DFT results

scalar-relativistic ωB97M-V run on isolated neutral V–Y diatomic system, head-on impact, CM-frame energies, lowest electronic state obtained (remark: not checked against measurements) finished: classical turning point at 1000 eV = 0.574 Å, classical turning point at 3000 eV = 0.395 Å
HSE06 on r2SCAN geometries run on amorphous InGaZnO₄ with a low mass density of 4.75 g cm⁻³, O atom (bonded to 1 In and 2 Zn; 4.00 Å from the defect) at an O vacancy (charge 0; the missing O was bonded to 3 In; nearest metals In at 1.9 Å, In at 2.0 Å, In at 3.0 Å, Zn at 3.3 Å and In at 3.6 Å) (remark: such values missed their lab check; a learned potential made the glass; the sign means little, as η is near 1) finished: NQCC C_Q for ¹⁷O = -4.09 MHz
one-shot HSE06 on r2SCAN+rVV10 orbitals and geometries run on unsupported 6-cation-layer HfO₂ (001) slab cleaved from the monoclinic P21/c phase, with 1 NH in place of 1 O per face in a 26 Å² surface unit cell (remark: not checked against measurements) finished: specific surface energy (mean of both faces, relative to the crystal and free NH3 and H2O at 0 K) = 2.23 J/m2, ΔE vs. bulk m-phase (P21/c) and free NH₃ and H₂O at 0 K = 611.2 meV per cation, E_sub per O replaced by NH (referenced to the clean slab, NH₃ consumed, H₂O formed, negative if favored) = 1.007 eV
PBE0-D3(BJ)/SMD//B3LYP-D4 run on breaking of the Si-O bond in a cluster model of SiO₂, Si(OH)₃-OSiH₃, on reaction with F⁻ in the aqueous phase, 1 further explicit water, etchant at 1 mol/L, associative path (remark: this method missed its lab check; with so few waters the separated reactants lie too high, so the etchant seems too reactive) finished: relative Gibbs energy of the pre-reactive complex (25 °C, separated reactants as zero) = -21.6 kJ/mol, ΔG_TS1 relative to the sum of the isolated reactants (Si–F bond making, T = 25 °C) = 9.1 kJ/mol, G(adduct intermediate) − G(separated reactants) at 25 °C = -11.2 kJ/mol, Gibbs free energy change ΔG on going from the separated reactants to the second TS (Si–O scission) at 25 °C = 21.8 kJ/mol, ΔG_PC relative to isolated reactants (T = 25 °C) = -6.4 kJ/mol
HSE06-D3(BJ)//r2SCAN+rVV10 run on H-passivated Si(001)-(2×1) with −1.5% biaxial in-plane strain, neutral P atom on Si's site, slab model with a 2.29 nm² lateral cell (remark: r2SCAN+rVV10 missed its lab check; its electronic state is in doubt) finished: E_seg, 9th → 1st (outermost) layer (negative if favorable) = 0.24 eV, segregation energy from the ninth to the second atomic layer, negative if favourable = 0.00 eV, segregation energy from layer 9 to layer 3 (between dimer rows), negative if favorable = 0.29 eV, ΔE_seg (L9 → L3, sub-dimer-row site), <0 favourable = -0.12 eV, ΔE_seg (L9 → L4, trough site between dimer rows), <0 favourable = 0.18 eV, layer-9-to-layer-4 segregation energy, beneath-dimer-row position, negative values favour segregation = -0.09 eV
r2SCAN run on amorphous indium gallium zinc oxide with an atomic ratio of In:Ga:Zn = 1:3:6, O atom (bonded to 1 In, 1 Ga and 1 Zn; 2.92 Å from the defect) at an O vacancy (charge 0; the missing O was bonded to 2 Ga and 2 Zn; nearest metals Ga at 1.4 Å, Ga at 1.6 Å, Zn at 2.1 Å, Zn at 2.5 Å and Zn at 3.3 Å) (remark: such values missed their lab check; a learned potential made the glass) finished: NQCC C_Q for ¹⁷O = -4.92 MHz, asymmetry parameter η of the electric field gradient tensor = 0.87
HSE06 on r2SCAN geometries run on amorphous indium gallium zinc oxide with an atomic ratio of In:Ga:Zn = 10:1:1, O atom (neighbours In at 2.13 Å (which has 5 O), In at 2.16 Å (5 O), In at 2.28 Å (6 O), In at 2.42 Å (5 O); 2.72 Å from the defect) at an O vacancy (charge 0; the missing O was bonded to 4 In; nearest metals In at 1.9 Å, In at 2.1 Å, In at 2.3 Å, In at 2.3 Å and In at 3.4 Å) (remark: such values missed their lab check; a learned potential made the glass) finished: NQCC C_Q for ¹⁷O = 1.90 MHz, asymmetry parameter η of the electric field gradient tensor = 0.79
r2SCAN-D4//PBE0-D3(BJ) run on gas-phase reaction HfCl3(NiPr2) → HfCl3(NHiPr) + propene (remark: not checked against measurements) finished: reaction enthalpy ΔH_r at T = 298 K = 76.2 kJ/mol
HSE06 run on nitrided SiO2 on Si(001), O atom (bonded to 2 Si at 1.64 Å with an angle of 134°; 2.7 Å from the defect's centre; 0.2 Å into the amorphous SiO2 from the interface) at a regular Si-Si bond with added H (charge +1; 1.2 Å into the Si from the interface) in a stack (remark: one small model of the interface) finished: net charge on O from ground-state IAO population analysis = -0.89 e
DD-PBE0 on HSE06 geometries run on 4H-SiC, pair made of the carbon vacancy and a silicon-on-carbon antisite defect, 4H polytype, charge -1, spin 1/2, on the quasi-cubic site of C and the quasi-cubic site of C, about C1 symmetry, nucleus: Si with 3 C at 1.90 to 1.97 Å, with the most spin (remark: the isotropic part lacks core polarization) finished: Fermi-contact hyperfine coupling a for silicon-29 = -372 MHz, axial spin-dipolar term b of the ²⁹Si A-tensor (A∥ = a_iso + 2b) = -29.0 MHz
scalar-relativistic PBE0 run on an isolated pair of neutral Ca and Rb atoms, lowest electronic state found, head-on collision, by centre-of-mass energy (remark: not checked against measurements) finished: classical turning point at 1000 eV = 0.550 Å, classical turning point at 3000 eV = 0.3788 Å
HISS + transition-state theory with a kT/h prefactor run on regular germanium-germanium bond close to the Ge(001)/nitrided GeO₂ interface, 1.1 Å into the Ge from interface 2, total charge +1, reaction: Ge-H-Ge → Ge-Ge + H on a nearby anion (remark: one path at one site in one model; not checked against measurements) finished: log10(k_f/s⁻¹) with zero-point energy correction at 125 °C = -11.2, log10(k_f/s⁻¹) with zero-point energy correction at 400 °C = -1.1